Calculated properties

ordered Si0.5Ge0.25Sn0.25 (P3m1), Sb_{Sn} (next to 3 Ge and 1 Si), 1/12 substitution by HSE06 -> computed widest gap near the Fermi level 0.259 eV, computed gap between filled and empty levels 0.000 eV
Fe6Co4PtNi (Amm2), Al_{Co} (next to 5 Co, 8 Fe and 1 Ni), 1/12 substitution by BEEF-vdW -> density of states within about 0.4 eV of the Fermi level 0.913 states/eV per atom, spin polarisation near the Fermi level -58.22 %, net spin moment of the cell 67.5 μB, largest spin moment on one atom 2.691 μB
AgSbS2 (Pnma), P substituting for Sb, 1 in 8 by r²SCAN -> substitution energy 0.50 eV
La5Zn2Sn (I4/mcm) by r2SCAN+D3(BJ) -> density of states within about 0.4 eV of the Fermi level 1.074 states/eV per atom
HfRh4Ga3 (P4/mmm), Zn_{Ga} (site 2 of 3), 1/12 substitution by HSE06 -> density of states within about 0.4 eV of the Fermi level 0.247 states/eV per atom
Ti3NbFe2 (P4/mmm), (110) surface, 4.1 Å film by r²SCAN -> work function 4.07 eV
Rb2TaSBr5 (I4mm) by PBEsol -> volume 31.4 Å³/atom
RuFeSi (Cmcm) by PBEsol -> density of states within about 0.2 eV of the Fermi level 0.885 states/eV per atom, spin polarisation near the Fermi level -15.11 %, largest spin moment on one atom 1.812 μB